Calculated properties

Task: estimate the r2SCAN with HSE06 band edges result for interstitial Cr in wurtzite BeO (P63mc) (remark: a lower state may be missing; an unsure finite-size correction; such peaks were too low in GaN).
Answer: E_em (radiative h⁺ capture, initial charge +1) 3.71 eV

Task: estimate the r2SCAN with HSE06 band edges result for a Pt-on-Zr substitution (Pt_Zr) in HZO (HfZrO4) (Cmmm) (remark: a charge may not be stable; such peaks were too low in GaN).
Answer: E_em (radiative h⁺ capture, initial charge -1) 1.95 eV

Task: estimate the r2SCAN with HSE06 band edges result for a Ru-on-La substitution (Ru_La) in rhombohedral lanthanum aluminate (remark: such peaks were too low in GaN).
Answer: E_em (radiative h⁺ capture, initial charge -1) 1.79 eV

Task: estimate the r2SCAN+rVV10 with HSE06 band edges result for F on As's site in Al4Sb3As (P-43m) (an ordered alloy) (remark: such peaks were too low in GaN).
Answer: photoluminescence peak energy for radiative recombination of a conduction-band electron with the defect in charge state +2 0.58 eV

Task: estimate the r2SCAN with HSE06 band edges result for interstitial Cu (Cu_i) in tetragonal germanium dioxide (remark: a lower state may be missing; such peaks were too low in GaN).
Answer: E_em (radiative h⁺ capture, initial charge +1) 0.88 eV

Task: estimate the r2SCAN with HSE06 band edges result for Se on F's site in CaF2 (Fm-3m) (remark: such peaks were too low in GaN; this method missed its lab check on levels).
Answer: E_em (radiative h⁺ capture, initial charge -1) 3.82 eV

Task: estimate the r2SCAN with HSE06 band edges result for Li on Y's site in YAl3N4 (Cm) (an ordered alloy) (remark: not converged with the cell's size; such peaks were too low in GaN).
Answer: E_em (radiative h⁺ capture, initial charge -1) 0.78 eV

Task: estimate the r2SCAN with HSE06 band edges result for a Co-on-Mg substitution (Co_Mg) in MgZn7Se8 (F-43m) (an ordered alloy) (remark: such peaks were too low in GaN; this method missed its lab check on levels).
Answer: E_em (radiative h⁺ capture, initial charge -1) 2.16 eV

Q: What does r2SCAN with HSE06 band edges give for interstitial Cr in YAG (Y3Al5O12) (Ia-3d) (remark: a lower state may be missing; an unsure finite-size correction; such peaks were too low in GaN)?
A: The E_em (radiative h⁺ capture, initial charge +2) is 1.83 eV.

Q: What does r2SCAN with HSE06 band edges give for Sn on P's site in InAl3P4 (P-43m) (an ordered alloy) (remark: such peaks were too low in GaN; this method missed its lab check on levels)?
A: The photoluminescence peak energy for radiative recombination of a conduction-band electron with the defect in charge state 0 is 0.97 eV.

Q: What does r2SCAN with HSE06 band edges give for interstitial Ni (Ni_i) in zincblende cadmium sulfide (F-43m) (remark: a lower state may be missing; such peaks were too low in GaN)?
A: The photoluminescence peak energy for radiative recombination of a conduction-band electron with the defect in charge state +2 is 0.85 eV.